According to r²SCAN, Al [Fm-3m, No. 225] (remark: not checked against measurements) has a bulk ballistic conductance per area at 300 K (along [001]) of 1.48 ×10¹⁵ S/m².

At the RPBE on rescaled r2SCAN geometries level, NbP [I4₁md, No. 109] (remark: not checked against measurements) shows a bulk ballistic conductance per area at 300 K (along [1-10]) of 0.0684 ×10¹⁵ S/m².

At the RPBE on rescaled r2SCAN geometries level, Ag [Fm-3m, No. 225] (remark: not checked against measurements) shows a bulk ballistic conductance per area at 300 K (along [110]) of 0.867 ×10¹⁵ S/m².

At the r²SCAN level, Ta [Im-3m, No. 229] (remark: not checked against measurements) shows a bulk ballistic conductance per area at 300 K (along [1-1-1]) of 1.71 ×10¹⁵ S/m².